Simulation summary

r2SCAN meta-GGA predicts that Au in #225 (in shear on (001) along [100], other stresses relaxed) has a length of the most stretched Au–Au bond at 0% shear strain of 2.917 Å, a length of the most stretched Au–Au bond at 1.4% shear strain of 2.938 Å, a length of the most stretched Au–Au bond at 3.5% shear strain of 2.979 Å, a length of the most stretched Au–Au bond at 4.4% shear strain of 3.000 Å, a length of the most stretched Au–Au bond at 5.2% shear strain of 3.023 Å and a length of the most stretched Au–Au bond at 5.9% shear strain of 3.042 Å.